Simulation summary

[LDA] Ge2SSe, neutral Ge vacancy (5-fold site) in a sheet, 36-atom cell, from the pure elements: E_form = 1.1 eV
[PET-MAD-S 1.6 (machine-learned potential)] Al4AsPSb2 (space group P-42m): energy of mixing ΔE_mix (reference states: Al₂AsSb and Al₂PSb, both in space group P4̄m2) = 0.522 meV atom⁻¹
[PBE+D3] Ge3N4 (space group P31c), C substituting for N (site 3 of 4), 1 in 16: total spin moment ms of the cell = 0.999 μB, largest atomic spin magnetic moment = 0.389 μB
[PBEsol] YCo₄B (space group No. 191), Ca on the Y site (Ca_Y) (20-fold site), 1 out of 6: lattice parameter along the a axis = 4.941 angstrom, cell parameter along the c axis = 6.728 angstrom, average distance from the dopant site to its 20 nearest neighbors = 3.078 angstrom, volumetric strain based on volume per atom = 0.304 %
[MS2] YRe₂GeC (space group No. 63) (remark: doubtful: it includes the strain energy of another functional's geometry): heat of formation = -0.3 eV atom⁻¹
[HSE06] ordered MoS₀.₇₅Se₁.₂₅ (space group No. 156): theoretical largest spacing between adjacent energy levels near the Fermi level = 0.822 eV, theoretical E_gap (HOMO-LUMO) = 0.822 eV
[SevenNet-l3i5 (machine-learned potential)] ordered CdS₀.₅Te₀.₅ (space group No. 160), neutral interstitial Te (Teᵢ), 28 atoms per supercell, pure elements as reference: E_form = 1.2 eV
[PBE+D3(BJ)] alpha-cristobalite SiO₂ (space group No. 92): heat of formation = -2.7 eV atom⁻¹ [measured: formation enthalpy -906 kJ/mol, or -3.13 eV/atom (α-cristobalite, 298 K)]
[PBE] LiYNCl (space group R3m), (11-20) surface, 3.5 Å film: E_vac − E_CBM = 1.8 eV
[PET-OMat-S (machine-learned potential)] Cu2Zn (space group I4/mmm), (100) surface, 3.9 Å film: specific surface energy = 1.5 J/m^2
[PBE] RuAg₂ (space group No. 225): lattice parameter along the a axis = 6.224 angstrom, D_calc = 8.727 g/cm³, mean nearest-neighbour distance = 2.695 angstrom, minimum nearest-neighbour distance = 2.695 angstrom
[HSE06+D3(BJ)] zinc-blende MgO: theoretical minimum direct energy gap = 5.289 eV [measured: MgO (Fm-3m): band gap 7.7 eV (approximate)]
[r²SCAN] Sr₂PbSn₃O₆, free-standing 2D crystal (remark: doubtful): valence band maximum below the vacuum level = 2.0 eV
[PBE+D3(BJ)] Bi₂Te₂S (space group No. 160), free-standing 2D crystal, 2-layer-thick film: direction-averaged hole mass mh (harmonic mean) = 0.494 m₀
[PBEsol] HfReSi (space group P-62m), (10-10) surface, 12.0 Å film: specific surface energy = 3.1 J/m^2
[PBEsol] GeSi₁₄C (space group No. 156), Ga on the Ge site (Ga_Ge), 1 out of 4: D(E) averaged from about 0.4 eV below to about 0.4 eV above EF = 0.096 states/eV per atom